First-principles data

When the surface reaction RuCl2(CO)3_ads → RuCl(CO)3_ads + Cl_ads on Ru(0001) with 7.9 × 10¹⁴ cm⁻² of preadsorbed NH (slab area 1.02 × 10⁻¹⁴ cm² per cell) is calculated with rev-vdW-DF2 (remark: this method missed its lab check on clean surfaces' barriers; the barrier may be too high, as the path starts above the reactants' lowest state; the layer rearranges into a higher form than its reference, and a lower one may exist), the energy of the activated complex relative to the reactant in the gas phase is -2.71 eV and the change in apparent activation energy relative to the clean surface, both measured from the gas phase is 2.09 eV. When the reaction MoH2Cp2* → MoH2(cyclo[CCHCHCHCH])(Cp)* + H* on Mo(110) precovered with 11.4 O per nm² (1.75 nm² cell) is calculated with optB88-vdW//rev-vdW-DF2 (remark: the same calculation in rev-vdW-DF2 missed its lab check on clean surfaces' barriers; the layer has a lower arrangement that the search missed; the barrier may be far too high, as the path may not begin at the reactant's lowest pose), the energy of the activated complex relative to the reactant in the gas phase is -1.18 eV.